{"formula": "Y3Mg3Rh2Ir", "sg": "P-62m", "xc": "r²SCAN", "resistivity times mean free path along worst axis [×10⁻¹⁶ Ω m²]": 22.5}
{"formula": "Ca6Au3Zn", "sg": "P21/m", "xc": "r²SCAN", "resistivity times mean free path along worst axis [×10⁻¹⁶ Ω m²]": 41.4}
{"formula": "Ba₂Pd₆ZnGe", "sg": "C2/m, No. 12", "xc": "r²SCAN", "resistivity times mean free path along worst axis [×10⁻¹⁶ Ω m²]": 40.7}
{"formula": "CaCu", "sg": "P2₁/m, No. 11", "xc": "r²SCAN", "resistivity times mean free path along worst axis [×10⁻¹⁶ Ω m²]": 26.7}
{"formula": "Sc₂InN", "sg": "Cmcm, No. 63", "xc": "r²SCAN", "resistivity times mean free path along worst axis [×10⁻¹⁶ Ω m²]": 38.5, "spin polarisation of current [%]": 14}
{"formula": "Hf2AgC", "sg": "Cmcm", "xc": "r²SCAN", "resistivity times mean free path along worst axis [×10⁻¹⁶ Ω m²]": 34.2}
{"formula": "Ba2CuAu3As4", "sg": "P-4m2", "xc": "r²SCAN", "resistivity times mean free path along worst axis [×10⁻¹⁶ Ω m²]": 60.2}
{"formula": "Sr2ZnTaO6", "sg": "C2/m", "xc": "r²SCAN", "resistivity times mean free path along worst axis [×10⁻¹⁶ Ω m²]": 34.9, "spin polarisation of current [%]": -99}
{"formula": "Ca₂CoIr", "sg": "R3m, No. 160", "xc": "r2SCAN+rVV10", "resistivity times mean free path along worst axis [×10⁻¹⁶ Ω m²]": 147}
{"formula": "Sc₂ZnIn", "sg": "P4/mmm, No. 123", "xc": "r²SCAN", "resistivity times mean free path along worst axis [×10⁻¹⁶ Ω m²]": 19.5}
{"formula": "Sr2CaMg2", "sg": "P4/mbm", "xc": "r²SCAN", "resistivity times mean free path along worst axis [×10⁻¹⁶ Ω m²]": 17.9}
{"formula": "Ni₆Al₃Si", "sg": "P2₁/m, No. 11", "xc": "r²SCAN", "resistivity times mean free path along worst axis [×10⁻¹⁶ Ω m²]": 14.6}
{"formula": "TiTa2V2B6", "sg": "Cmmm", "xc": "r²SCAN", "resistivity times mean free path along worst axis [×10⁻¹⁶ Ω m²]": 24.0}
{"formula": "Y₃Mg₃AgAl₂", "sg": "P6̄2m, No. 189", "xc": "r²SCAN", "resistivity times mean free path along worst axis [×10⁻¹⁶ Ω m²]": 72.0}
{"formula": "Ca₂LaNi", "sg": "Amm2, No. 38", "xc": "r²SCAN", "resistivity times mean free path along worst axis [×10⁻¹⁶ Ω m²]": 43.6}
{"formula": "Ba₆BiSe₂I₃", "sg": "C2/m, No. 12", "xc": "r2SCAN+rVV10", "resistivity times mean free path along worst axis [×10⁻¹⁶ Ω m²]": 37.4}